DFT results

Within r2SCAN+D4, (NS2Cl2)(BCl4) (Cm) is found to have a computed minimum direct band gap of 1.60 eV.